{"formula": "ordered In0.625Ga0.375Te0.25Se0.75", "sg": "#8", "case": "freestanding sheet, 1 layer thick", "xc": "rVV10", "ionization potential [eV]": 5.84}
{"formula": "GaI2 (gallium(II) iodide)", "sg": "#5", "case": "(100) facet, 8.2 Å thick film", "xc": "DFT-PBEsol", "ionization potential [eV]": 6.26}
{"formula": "ZnWO4 (zinc tungstate)", "sg": "#14", "case": "(001) facet, 5.1 Å thick film", "xc": "DFT-PBEsol", "ionization potential [eV]": 7.24}
{"formula": "(10-10) Cd6SSe5 surface", "sg": "#157", "case": "6.4 Å thick film", "xc": "DFT-r2SCAN", "ionization potential [eV]": 6.13}
{"formula": "SeTeZr", "sg": "#11", "case": "freestanding sheet, 1 layer thick", "xc": "r2SCAN+D3(BJ)", "ionization potential [eV]": 5.13}
{"formula": "(100) ordered PbS0.25Se0.75 surface", "sg": "#11", "case": "8.6 Å thick film", "xc": "HISS", "ionization potential [eV]": 5.14}
{"formula": "(100) Ca2O8Zr3 surface", "sg": "#12", "case": "15.7 Å thick film", "xc": "SG4", "ionization potential [eV]": 4.17}
{"formula": "(11-20) BaF6V2 surface", "sg": "#162", "case": "11.0 Å thick film", "xc": "HISS", "remark": "not the ground state", "ionization potential [eV]": 5.32}
{"formula": "(10-10) BaSbTl surface", "sg": "#186", "case": "16.7 Å thick film", "xc": "HISS", "ionization potential [eV]": 3.47}
{"formula": "KAsF6 (potassium hexafluoroarsenate)", "sg": "#12", "case": "(010) facet, 11.5 Å thick film", "xc": "WC", "ionization potential [eV]": 9.46}
{"formula": "(110) Bi2MgSn surface", "sg": "#122", "case": "9.5 Å thick film", "xc": "HSEsol", "ionization potential [eV]": 4.74}
{"formula": "Mg2CuAs2O8", "sg": "P-1", "case": "(001) surface, 12.4 Å film", "xc": "DFT-PBEsol", "ionization potential [eV]": 6.92}
{"formula": "PtSe6Sn2", "sg": "#162", "case": "freestanding sheet, 1 layer thick", "xc": "r2SCAN+rVV10+SOC", "ionization potential [eV]": 6.26}
{"formula": "(010) CsRbSbTl surface", "sg": "#44", "case": "12.4 Å thick film", "xc": "r2SCAN+SOC", "ionization potential [eV]": 1.84}
{"formula": "La2Se3 (lanthanum sesquiselenide)", "sg": "#11", "case": "(001) facet, 8.4 Å thick film", "xc": "HISS", "ionization potential [eV]": 4.62}
{"formula": "(110) N2NaTa surface", "sg": "#122", "case": "3.8 Å thick film", "xc": "r2SCAN+D3(BJ)-ATM", "ionization potential [eV]": 4.07}
{"formula": "MnPt2Se6", "case": "neutral Se vacancy (next to 1 Mn and 2 Pt) in a sheet, 27-atom cell", "xc": "DFT-r2SCAN", "ionization potential [eV]": 5.45}
{"formula": "(100) CSi7 surface", "sg": "#121", "case": "12.9 Å thick film", "xc": "r2SCAN+rVV10", "ionization potential [eV]": 4.87}
{"formula": "(100) Ag2GeTe3 surface", "sg": "#44", "case": "8.9 Å thick film", "xc": "HSE12s+SOC", "remark": "doubtful: this k-mesh is coarse for a metal", "ionization potential [eV]": 5.34}
{"formula": "(100) Cu2GeMgSe4 surface", "sg": "#121", "case": "8.6 Å thick film", "xc": "BEEF-vdW", "ionization potential [eV]": 5.60}
{"formula": "(001) Ba3OSi surface", "sg": "#62", "case": "14.8 Å thick film", "xc": "HISS", "ionization potential [eV]": 1.76}
{"formula": "Ca3Al2O6 (tricalcium aluminate)", "sg": "#139", "case": "(101) facet, 3.6 Å thick film", "xc": "vdW-DF3-opt1", "ionization potential [eV]": 5.72}
{"formula": "GaN", "case": "(110) film, about 8 Å thick, with Sc for the outermost Ga", "xc": "DFT-PBEsol", "ionization potential [eV]": 3.10}
{"formula": "(010) ordered Sc0.6Ga0.4N surface", "sg": "#71", "case": "8.9 Å thick film", "xc": "HISS", "ionization potential [eV]": 4.89}